## Zn on Pd's site in amorphous Pd80Si20, mean over sites
r2SCAN meta-GGA results
remark: not checked against measurements; a learned potential made the glass; only 2 sites gave a value; sites were chosen for an easy hop of the host's atom
binding energy to a neighboring Pd vacancy (positive = attractive): -0.01 eV